With PBEsol on r²SCAN+rVV10 geometries, we obtain for bulk polar (Pca21) Hf0.5Zr0.5O2 (ordered alloy, at +1% biaxial strain in its (111) plane) (remark: not checked against measurements) an optical permittivity normal to (111) of 5.32.